DFT results

## In3PAs2 (P6_3mc), neutral F in an interstitial position, 36-atom cell
DFT-LDA results
computed HOMO-LUMO gap: 0.000 eV

## InB5N4As2 (Cm), neutral B vacancy defect (site 3 of 5), 36-atom cell
HSE06 hybrid DFT results
computed HOMO-LUMO gap: 0.000 eV

## AsP3 (Cm), Sb on the As site, 1 in 12
HSEsol results
computed HOMO-LUMO gap: 0.107 eV

## Cd2Hg2STe3 (Pmm2)
vdW-DF2 results
computed HOMO-LUMO gap: 0.000 eV

## In5P4Sb (Cm), neutral In vacancy (site 5 of 5), 30-atom cell
DFT-LDA results
computed HOMO-LUMO gap: 0.000 eV

## K2NiBr5 (I4mm)
r²SCAN0 results
computed HOMO-LUMO gap: 1.355 eV
highest spin moment of any atom: 1.317 μB

## Ti4AlN3 MAX phase, P on the N site (site 2 of 2), 16.7% P
DFT-LDA results
computed HOMO-LUMO gap: 0.000 eV

## Sr3CuPtO6 (C2/c), Cr on the Pt site, 1 in 4
HSE12 results
remark: not the ground state
computed HOMO-LUMO gap: 2.918 eV
total magnetic moment per cell: 6 μB
highest spin moment of any atom: 1.786 μB